NbMnRuGa (F-43m) (-3% biaxial strain in the (001) plane) was studied in DFT-PBEsol, where its calculated energy band gap equals 0.0 eV.
Within HSE06+D3(BJ), C3H12GaN (R3m) is found to have a calculated energy band gap of 6.8 eV.
Within DFT-PBEsol, ZrRuSi (Pnma) (-1.2% uniaxial strain along [001]) is found to have a calculated energy band gap of 0.0 eV. In experiments on unstrained ZrRuSi (Fe2P type, P-62m), the band gap is 0 eV (a metal, no gap).
Within SCAN, KLaSn2O6 (P4/mmm) (+2.4% uniaxial strain along [100]) is found to have a calculated energy band gap of 2.0 eV.
CoCu (Pm-3m) (at 10 GPa) was studied in PBEsol+DMFT, where its calculated energy band gap equals 0.0 eV.
In4GaAs4Bi (R3m) was studied in HSEsol, where its calculated energy band gap equals 0.0 eV.
CdGa4Sb4Se (R3m) (+0.8% biaxial strain in the (0001) plane) was studied in GW (G₀W₀@r2SCAN), where its calculated energy band gap equals 0.9 eV.
Within GW (G₀W₀@r2SCAN), Sr2Cu2Cr2TeS5 (Pm) is found to have a calculated energy band gap of 1.2 eV.
C1b NiMnSb (+1.5% biaxial strain in the (001) plane) was studied in WC, where its calculated energy band gap equals 0.0 eV. When unstrained NiMnSb (C1_b half-Heusler, F-43m) is measured, the band gap is 0 eV (metallic, no gap).
Within optB86b-vdW, ZrNb2Ti3Ge2Si (Amm2) is found to have a calculated energy band gap of 0.0 eV.
Within TASK, PrAlH6 (R-3m) is found to have a calculated energy band gap of 0.7 eV.
Fr2KGaCl6 (Fm-3m) was studied in hybrid DFT (HSE06), where its calculated energy band gap equals 4.8 eV.
Within hybrid DFT (HSE06), MgTa2S4 (Pnnm) is found to have a calculated energy band gap of 0.9 eV.
Within DFT (r2SCAN), SrInAlS4 (P4/nbm) is found to have a calculated energy band gap of 2.7 eV.
Mo5Ru (P4/mmm) was studied in DFT-PBEsol, where its calculated energy band gap equals 0.0 eV.
Y2Mo2O7 (Fd-3m) (+1.6% uniaxial strain along [001]) was studied in PBEsol+DMFT, where its calculated energy band gap equals 0.0 eV.
Within hybrid DFT (HSE06), Nb5W2 (R-3m) is found to have a calculated energy band gap of 0.0 eV.
Y2TiPd6 (P6/mmm) (on the lattice of Y2TiCu6) was studied in hybrid DFT (HSE06), where its calculated energy band gap equals 0.0 eV.
CBrN (Pmmn) (on the lattice of CClN) was studied in HISS, where its calculated energy band gap equals 6.6 eV.
In2WO6 (C2/m) (on the lattice of Bi2WO6) was studied in hybrid DFT (HSE06), where its calculated energy band gap equals 2.4 eV.
Within hybrid DFT (HSE06), Ti2NiLi5 (I4/mmm) (on the lattice of Ti2NiZn5) is found to have a calculated energy band gap of 0.0 eV.
Cu3TaS3Te (R3m) was studied in SCAN, where its calculated energy band gap equals 1.8 eV.
Within HSE06+D3(BJ), CaClI (C2/m) is found to have a calculated energy band gap of 5.3 eV.
Al2B3N3Sb2 (R3m) was studied in LAK, where its calculated energy band gap equals 0.0 eV.
NiCuAl (Imma) (at 1.5 GPa) was studied in DFT (r2SCAN), where its calculated energy band gap equals 0.0 eV.
RuIrO4 (Cmmm) (+1% uniaxial strain along [010]) was studied in rSCAN, where its calculated energy band gap equals 0.0 eV.
Within r2SCAN+SOC, Cd3SnPb2As3Sb3 (Cm) is found to have a calculated energy band gap of 0.0 eV.
Within HSE06+D3, C16H8N2 (P-1) (at 2 GPa) is found to have a calculated energy band gap of 1.9 eV.
B2PAs (P3m1) was studied in HSE06@PBE, where its calculated energy band gap equals 1.7 eV.
Within LDA (VWN), LaAg2Si2 (I4/mmm) is found to have a calculated energy band gap of 0.0 eV.
An atomically thin sheet of ScSbSe3 (-0.8% biaxial strain in its plane) was studied in DFT-PBEsol, where its calculated energy band gap equals 1.1 eV.
Within DFT (LDA), Sb4SeTe5 (Imm2) (at 4.5 GPa) is found to have a calculated energy band gap of 0.0 eV.